Compound, Method, Remark, Energy of reaction with all species adsorbed separately [eV]
reaction RuO(MeCp)* → Ru(MeCp)* + O* on Ru(0001), RPBE//rev-vdW-DF2, this method puts whole depositions too far uphill, -0.62